DFT results

| compound | symmetry | functional | remark | result |
|---|---|---|---|---|
| Y₂BeSi₂ | C2/m | r²SCAN | - | largest atom-resolved magnetic moment 0.14 Bohr magnetons; volume magnetization μ0M 0.10 T; modulus of the electron spin polarization P(EF) 13 %; energy of the lowest non-ferromagnetic order relative to the ferromagnetic state 6 meV per magnetic atom |
| HfSnMoTe₆ | P-1 | r2SCAN+rVV10 | the magnetic order is undecided | largest atom-resolved magnetic moment 0.44 Bohr magnetons; volume magnetization μ0M 0.01 T; modulus of the electron spin polarization P(EF) 13 %; energy of the lowest non-ferromagnetic order relative to the ferromagnetic state 0.0 meV per magnetic atom |
| CaLa₃Mg₅ | P6₃/mmc | r²SCAN | the magnetic order is undecided | largest atom-resolved magnetic moment 0.18 Bohr magnetons; volume magnetization μ0M 0.06 T; modulus of the electron spin polarization P(EF) 14 %; energy of the lowest non-ferromagnetic order relative to the ferromagnetic state 3 meV per magnetic atom |
| BiWO₄ | Pna2₁ | r2SCAN+U | the magnetic order is undecided | largest atom-resolved magnetic moment 0.42 Bohr magnetons; volume magnetization μ0M 0.00 T; energy of the lowest non-ferromagnetic order relative to the ferromagnetic state -1 meV per magnetic atom |
| CoMoF₇ | P-1 | r2SCAN+U+rVV10 | - | largest atom-resolved magnetic moment 2.63 Bohr magnetons; volume magnetization μ0M 0.00 T; energy of the lowest non-ferromagnetic order relative to the ferromagnetic state -17 meV per magnetic atom |
| GaCrMoTe4 | P3m1 | r2SCAN+rVV10 | the magnetic order is undecided | largest atom-resolved magnetic moment 3.57 Bohr magnetons; volume magnetization μ0M 0.06 T; modulus of the electron spin polarization P(EF) 83 %; energy of the lowest non-ferromagnetic order relative to the ferromagnetic state -67 meV per magnetic atom |
| Tm7Te | Cmcm | r²SCAN | 4f moments left out; the magnetic order is undecided | largest atom-resolved magnetic moment 0.12 Bohr magnetons; volume magnetization μ0M 0.01 T; modulus of the electron spin polarization P(EF) 11 %; energy of the lowest non-ferromagnetic order relative to the ferromagnetic state 3 meV per magnetic atom |
| Ti6IrCu | P-4m2 | r²SCAN | the magnetic order is undecided | largest atom-resolved magnetic moment 0.39 Bohr magnetons; volume magnetization μ0M 0.00 T; modulus of the electron spin polarization P(EF) 0.00 % |